InGaAlP3 (Cc), (010) surface, 11.9 Å film by GW (G0W0 from PBEsol) => theoretical smallest direct gap 2.514 eV
CoSn4 (#142), (001) surface plane, slab thickness = 5.8 Å by DFT-HSE06 (remark: doubtful) => density of states within about 0.2 eV of the Fermi level 0.591 states/eV per atom
TiNbGaAl (#47) by HISS => density of states within about 0.4 eV of the Fermi level 0.383 states/eV per atom
Sr2Ni3 (P-3m1), (10-10) surface, 7.0 Å film by r2SCAN+rVV10 => surface energy 1.24 J/m²
ScTi2Ru3 (#123), neutral Ti antisite on the Ru site (TiRu) (next to 6 Ru, 4 Sc and 4 Ti), simulation box of 54 atoms by DFT-r2SCAN => mean outward shift of the defect site's first shell of neighbours 0.027 Å, largest shift of a host atom 0.098 Å
Ti2TaZn6 (#191) by PBEsol+DMFT => largest lasting moment of a d shell in the paramagnet 0.408 μB, largest instantaneous moment of a d shell 1.784 μB, mass enhancement of the quasiparticles 1.284
NbRuCo4 (#216), Al substitutional on Co (AlCo), 1 of 16 replaced by r2SCAN+rVV10 => density of states within about 0.4 eV of the Fermi level 0.920 states/eV per atom, spin polarisation near the Fermi level -48.28 %, net spin moment of the cell 27.74 μB, largest spin moment on one atom 1.902 μB
NaMnCl3 (R-3) by DFT-PBEsol => net magnetic moment 1.00 μB per atom